Simulation summary

Q: What does rigid-ion Morse (force field) give for ZnMg$_3$SrO$_5$ in Cm, No. 8 (remark: doubtful: the cell and its end members may not have kept one structure)?
A: The mixing energy relative to SrMg$_4$O$_5$ and SrZn$_4$O$_5$ in the C2/m structure is -3.868 meV/atom.